At the r2SCAN+rVV10 level, NiCoHfSi2 in I-4m2 shows an electronic density of states near the Fermi level (within about 0.2 eV) of 0.377 states/eV per atom, a spin polarization ratio near the Fermi energy of 3.71 % and a maximum site-projected spin moment of 0.902 μ_B.